formula	system	functional	remark	Bader charge of the reacting Hf atom at the transition state [e]	Bader charge of the reacting S atom at the transition state [e]	Bader charge of the reacting O atom at the transition state [e]	Bader charge of the reacting H atom at the transition state [e]
a-HfO₂ (6.7 OH/nm²)	reaction C8H17S* + H2O → OctSH + OH* at a full inhibitor layer of 1-octanethiol (bound by OctSH + OH* → C8H17S* + H2O; 4.2 per nm²), 1.19 nm² cell	r2SCAN+rVV10	one patch of a glass that a learned potential made	2.56	-0.43	-1.23	0.34